Simulation summary

Calculations on the aqueous cleavage of the Si-N bond of Si(NH2)3-NHSi(OH)3 (a cluster model of silicon nitride) by acid hydrolysis with H3O⁺ (3 further explicit waters, etchant at 1 mol/L, associative path) with PBE0-D3(BJ)/SMD//B3LYP-D4 (remark: this method missed its lab check; the change with temperature is unreliable; probably overstates the barrier, as another protonated group would leave first; ωB97M-V's Si-N barriers are far below those from measured etch rates) yield a log10 of the Eyring rate constant per bond (s⁻¹) at 80 °C and 1 M etchant of 3.5 and a log10 of the Eyring rate constant per bond (s⁻¹) at 160 °C and 1 M etchant of 5.1. With ωB97X-D3(BJ), we obtain for gaseous NbCl4(SMe)⁻ (doublet, anion of: tetrachloro(methanethiolato)niobium) a Hirshfeld atomic charge of Nb of 0.53 e, a lowest Hirshfeld partial charge on any Cl atom of -0.36 e, a Hirshfeld charge of the most positive chlorine atom of -0.29 e, a Hirshfeld charge on the methanethiolato ligand of -0.25 e, a Hirshfeld spin population on the Nb atom of 0.80 and a lowest Hirshfeld spin population on a single Cl atom of 0.01. With hybrid DFT (HSE06), we obtain for a +2 charged peroxide defect (self-trapped holes) in amorphous indium gallium zinc oxide (In:Ga:Zn = 1:3:6) (on atoms within a few Å of an O site at the top of the valence band, originally bonded to Zn at 1.87 Å, Zn at 1.91 Å, Zn at 1.92 Å) (remark: a learned potential made the glass; not checked against measurements, and a related check on crystals missed; a single hole may be bound too weakly; one site in one model) an effective U of the defect of -0.01 eV. With DFT (r2SCAN), we obtain for molecular O2 trapped interstitially in an amorphous In/Ga/Zn oxide, In:Ga:Zn = 4:1:1 (at a site beside a void where it rests at charge 0 as a triplet O2 molecule, with O bonded to no metal, and O bonded to In at 2.48 Å, Fermi level at the conduction band minimum, against O2 gas) (remark: a learned potential made the glass; not checked against measurements, and a related check on crystals missed; without dispersion; one site in one model) a formation energy at charge 0 of 0.98 eV. With hybrid DFT (HSE06), we obtain for Os on Ga's site in InGaZnO4 (space group P2/m) (with its cations ordered, in its lowest form at each charge) (remark: the supercell may bias an open shell's anisotropy; not checked against measurements) a ∂E^f/∂ε_biax, (001) plane, tensile ε > 0, q = +3, EF = VBM of 54 meV/% and a slope of defect formation energy vs. tensile strain, uniaxial stress along [100], charge +3, Fermi level at the valence band edge of -14 meV/%. Calculations on the gas-phase reaction Hf(tBu)Cl3 → HfCl3 + tBu with PBE0-D3(BJ) yield a d_reactant(Hf-C), leaving ligand of 2.174 Å, a cumulative Wiberg-Mayer bond order of the leaving ligand to the remaining fragment of 0.83, a relaxed stretching force constant of the bond being broken of 205 N/m, a net Bader charge on the leaving group in the reactant of -0.44 e and an electronic dissociation energy with fragments kept at their geometries in the reactant of 322 kJ/mol. With r2SCAN-D4//ωB97X-D3(BJ), we obtain for gaseous TiFCl (name: chlorofluorotitanium) (remark: not checked against measurements) an EA_v of 0.96 eV. With HSE06 on r2SCAN+rVV10 geometries, we obtain for tin-doped o-HfO2 (Pbcn), dopant content 25% of cation sites (stress-free, one quasi-random Hf24Sn8O64 cell) (remark: not checked against measurements) an energy above the polar orthorhombic phase (Pca2_1) of -94.6 meV per formula unit. Calculations on the reaction MoOF4 → MoOF3* + F* at a full inhibitor layer of aniline (bound by aniline → C6H6N* + ½ H2; 4.5 per nm²) on clean TiN (100) facet (1.78 nm² cell, gas at 10 Pa) with transition-state theory on optB88-vdW//r2SCAN+rVV10 (remark: not checked against measurements; from a constrained structure, not a true saddle; other bonds change too; the inhibitors move aside, over an unknown barrier; the top may be a constrained point on the way into the layer; with estimated vibrations) yield a common logarithm of the rate coefficient for the reverse process (per second) at 400 °C of -11.9. Calculations on a Cl atom (bonded to 3 Rh of the surface; one of 2 alike) of the adsorbed product of the step MoO2Cl* → MoO2* + Cl* (earlier: MoO2Cl2 dissociates at its bond to Cl) on bare Rh(111) (coverage 1.01 per nm²) with PBEsol ΔSCF on r2SCAN+rVV10 geometries (remark: its lab check passed, but had no case like this; the product may have lower forms) yield a Cl 2p3/2 core-electron binding energy (CEBE) from EF on a scale anchored to one measured line of 198.68 eV. Calculations on the reaction Mo((CH3)3CNH)((CH3)3CN)(NH2)* + H* → Mo((CH3)3CN)(NH2)* + (CH3)3CNH2* on Mo/N-terminated β-Mo2N(001) with harmonic transition-state theory on RPBE//rev-vdW-DF2 (remark: the program warned about an electronic state; the saddle is only one stage's, and another may be higher; DFT didn't follow the whole path) yield a log10 of the forward rate constant in s⁻¹ at 200 °C, per site at unit coverages of -7.5, a log10 of the forward rate constant in s⁻¹ at 300 °C, per site at unit coverages of -3.8, a log10 of the forward rate constant in s⁻¹ at 400 °C, per site at unit coverages of -1.3 and a log10 of the site-normalized backward rate constant in s⁻¹ at unit coverages, 300 °C of -6.1. With r2SCAN on r2SCAN+rVV10 geometries, we obtain for one H2O molecule in hydrogenated amorphous carbon with 36 atomic percent hydrogen (simulated as C96H54) (at one cell's lowest site, centred 2.35 Å from the nearest atom of the undisturbed glass, closest contact H to H 1.95 Å) (remark: not checked against measurements; the glass is a bond-switching model; for the intact gas, which may also react with the glass) a solution energy (relative to the free gas, negative if bound) of -0.25 eV. With DFT (r2SCAN), we obtain for In on a lattice site in diamond (carbon) a minimum In–C interatomic distance in charge state +1 of 1.90 Å, an In displacement from the ideal lattice site, charge state +1 of 0.02 Å, a minimum In–C interatomic distance in charge state 0 of 1.88 Å, an In displacement from the ideal lattice site, charge state 0 of 0.02 Å, a minimum In–C interatomic distance in charge state -1 of 1.89 Å and an In displacement from the ideal lattice site, charge state -1 of 0.01 Å. With RPBE//r2SCAN+rVV10, we obtain for the reaction O-H* + (O)2GaMe* → (O)3Ga* + CH4 (later ligand exchange; following O-H* + GaMe3 → O-GaMe2* + CH4 and then O-H* + O-GaMe2* → (O)2GaMe* + CH4; the grafted Ga is bonded to two O and two OH of the surface) on hydroxylated β-Ga2O3(010) surface (5.8 terminal OH nm⁻², 5.8 bridging OH nm⁻²) (1.37 nm² cell) (remark: r2SCAN+rVV10 missed its lab check on barriers) an activation energy Ea of 1.49 eV and a ΔE‡_rev (adsorbed products) of 1.24 eV. With hybrid DFT (HSE06), we obtain for a missing Hf atom in ordered Hf0.5Zr0.5O2 (space group Pc, No. 7) (polar orthorhombic phase, Hf and Zr in alternate (001) planes, charge -3, spin 1/2, about C1 symmetry, nucleus: Zr with 7 O at 2.00 to 2.31 Å, 2.14 Å from the atom with the most spin) (remark: this charge is never the stable one; the isotropic part is numerically unsure by about 3 MHz; the isotropic part lacks core polarization) a ⁹¹Zr Fermi contact term A_iso of 12.1 MHz. Calculations on the gas-phase reaction Ta(NtBu)H(NMe2)2 → Ta(NtBu)(NMe2) + HNMe2 with r2SCAN-D4//PBE0-D3(BJ) (remark: not checked against measurements) yield a molar enthalpy of reaction, Δ_rH_m, at 298 K of 344.7 kJ/mol. Calculations on an oxygen vacancy in a stack of (010)-oriented monoclinic HfO2 between two Mo(110) electrodes (4.5 Å from the electrode's outer plane at interface 2, in the monoclinic HfO2, at a site bonded to 3 Hf, 9.4×10¹³ per cm²) with DFT (r2SCAN) (remark: one site in one model; another charge is nearly as low) yield a stable charge state for EF at the electrode Fermi level of 1 e, an electrons donated by the defect to the electrode (Bader) of 0.31 and a shortest distance between Hf atoms across the vacancy of 3.36 Å. With harmonic transition-state theory on optB88-vdW//rev-vdW-DF2, we obtain for SiCl3OC(CH3)(CHC(CH3)(O))* → SiCl2OC(CH3)(CHC(CH3)(O))* + Cl* on the Si-terminated (011) surface of MnP-type RhSi (b < a < c) (remark: the same calculation in rev-vdW-DF2 missed its lab check on barriers; a lower, chelated state may have been missed) a lg(k_fwd/s⁻¹) at 200 °C of 3.0, a lg(k_fwd/s⁻¹) at 300 °C of 4.6 and a lg(k_fwd/s⁻¹) at 400 °C of 5.8. With r2SCAN+SOC + Boltzmann transport with a constant mean free path, we obtain for spinel Rh2CuS4 (r2SCAN structure) (remark: the same calculation in r2SCAN missed its lab check; the mean Hall coefficient's sign depends on the scattering that is assumed) an ordinary Hall effect (OHE) coefficient at 295 K (weak field, negative for electrons) of -0.172 ×10⁻¹⁰ m³/C. With DFT (r2SCAN), we obtain for Ti substituting for Ru at the coincidence interface of RuAl(110) with Ti-terminated TiN(111) (one solute atom per 1.64 nm², matched at 13:21 surface cells, rotated by 11.3°, TiN strained by 1.7% and -1.2%) (remark: this method missed its lab check; an idealized interface, with no sites tried inside the TiN; the conductor would break within itself first) a free-surface minus interface segregation energy per solute atom (Rice-Wang, negative = embrittling), with the solute on the RuAl fracture surface of -0.94 eV and a solute effect on work of separation, ΔW_sep per unit area, solute on the RuAl cleavage surface of -0.09 J/m2. With hybrid DFT (HSE06), we obtain for Heusler AlScAu2 (remark: not checked against measurements; the lattice has imaginary phonons at 295 K in one or more functionals) a Fermi surface area (both spin channels included) of 28.5 Å⁻², an average carrier speed at the Fermi level of 9.34 ×10⁵ m/s and a DOS at EF of 0.387 states/(eV atom). With r2SCAN ΔSCF on r2SCAN+rVV10 geometries, we obtain for a C atom (bonded to 2 H, C and In; one of 3 alike) of intact adsorbed InEt3 on surface-hydroxylated (0001) α-Al2O3 (areal density of bridging OH = 15.3 nm⁻²) (coverage 0.73 per nm²) (remark: not checked against measurements) a core-level C 1s binding-energy shift (relative to C bonded to 2 H, C and In in gaseous InEt3) of -1.36 eV, an initial-state part of the C 1s shift (relative to C bonded to 2 H, C and In in gaseous InEt3) of -0.55 eV and a final-state (screening) part of the C 1s shift (relative to C bonded to 2 H, C and In in gaseous InEt3) of -0.81 eV. With rev-vdW-DF2, we obtain for the reaction Ru(dmbd)(CO)3* + O* → Ru(CH3C(CH)C(CH2)CH3)(CO)3* + OH* on Ru(10-15) (dmbd: 2,3-dimethylbutadiene) (remark: this method missed its lab check; only an estimate, as no saddle converged) an energy barrier measured from the isolated adsorbed reactants of 1.53 eV. With r2SCAN+rVV10, we obtain for HCOOH on bare θ-phase TaN(0001) terminating in Ta (coverage 1.12 per nm², intact) (remark: the surface is metastable, as it has a lower form; at best metastable, as a reacted form is lower in r2SCAN+rVV10) a total Bader charge summed over the adsorbate atoms, net of nuclear charge of -1.18 e and a work function change upon adsorption of -0.99 eV. With r2SCAN with HSE06 band edges, we obtain for a La-for-Pb substitution in PZT 50/50 (Pb2ZrTiO6) (space group R3m, No. 160) (on the 3a site with 9 O neighbours at a mean 2.77 Å, in the growth that favours it most, with chemical potentials relative to the elements of -6.03 eV for La and 0 eV for Pb) (remark: not checked against measurements) a defect formation energy of the +1 charge state for EF at the valence band edge of -2.02 eV and a ΔHf (EF = E_VBM + Eg/2) of -0.08 eV. With ωB97X-D3(BJ), we obtain for the reactant complex of the gas-phase ligand exchange TiF4 + Al(CH3)2Cl → TiClF3 + Al(CH3)2F (singlet) a r_Al–F (bond formed during the reaction) of 1.76 Å and a Mayer bond index of the Al-F bond that the reaction creates of 0.67. Calculations on interstitial H next to interstitial H in beta-Si3N4 (space group P63/m) (charge -1, spin 1/2, about Cs symmetry, nucleus: N with 3 Si at 1.71 to 1.75 Å, 1.75 Å from the atom with the most spin, mean of 2 alike, the higher in isotropic coupling's size of 2 such) with r2SCAN on HSE06 geometries (remark: this charge is never the stable one) yield a ¹⁴N nuclear quadrupole coupling constant of -2.09 MHz and a ∫(ρ↑ − ρ↓) dV over the atom's Voronoi cell of 0.058 electrons. Calculations on gaseous c-C4F8 (name: octafluorocyclobutane) with binary-encounter-Bethe (BEB) theory on Hartree-Fock orbitals with an ωB97M-V threshold (remark: not checked against measurements; its ionization threshold is unsure) yield an electron-impact total ionization cross section (TICS) at 100 eV of 12.1 Å², an electron-impact total ionization cross section (TICS) at 200 eV of 11.6 Å², an electron-impact total ionization cross section (TICS) at 500 eV of 7.89 Å² and an electron-impact total ionization cross section (TICS) at 1000 eV of 5.09 Å². Calculations on the reaction Ga(CH3)3(g) → Ga(CH3)2* + CH3* (dissociative adsorption) at two bonded surface atoms (bare Si and bare Si) on otherwise H-passivated Si(110) surface (1.25 nm² cell) with HSE06-D3(BJ)//r2SCAN+rVV10 (remark: not checked against measurements) yield an adsorption energy prior to reaction, negative for binding of -0.78 eV and an energy of reaction, from isolated reactants to product of -3.00 eV. With r2SCAN on r2SCAN+rVV10 geometries, we obtain for a freestanding HfO2 membrane with (111) faces and 5 cation layers, derived from the polar oIII polymorph (Pca2_1) (polar axis c, with 3 HCl taken up on each face per 45 Å² cell) (remark: not checked against measurements; includes the effect of the field from its faces' net charge) a surface excess energy per unit area relative to the parent crystal and gaseous HCl at 0 K, averaged over both sides of 0.100 J/m2, a formation energy relative to monoclinic P21/c bulk and gas-phase HCl at 0 K of 89.6 meV per cation and a ΔE per adsorbed HCl with respect to the clean film (negative when adsorption is favored) of -1.310 eV. With rev-vdW-DF2, we obtain for AlH(N(CH3)2)/RuAl(100) (Al-terminated) (remark: this method missed its lab check) a ΔE_form (ref. Al(s), CH4(g), NH3(g), H2(g)) of 0.36 eV. Calculations on a defect pair of a N-for-O substitution and a missing O atom in zinc oxide (ZnO) (charge 0, spin 1/2, about Cs symmetry, nucleus: N with 4 Zn at 1.87 to 1.96 Å, part of the defect, 4.55 Å from the atom with the most spin) with DD-PBE0 on HSE06 geometries (remark: this charge is never the stable one) yield an isotropic hyperfine parameter A_iso of ¹⁴N of 9.77 MHz, a nitrogen-14 anisotropic hyperfine parameter (A∥ − a)/2 of 3.60 MHz, a ¹⁴N nuclear quadrupole coupling constant of 0.98 MHz and a ∫(ρ↑ − ρ↓) dV over the atom's Voronoi cell of 0.071 electrons.